Computed values

Formula; Space group; System; Functional; Surface energy [J/m2]
Zn2Pt3Ba; P6/mmm, hexagonal; (30-31) surface; DFT-r2SCAN; 1.2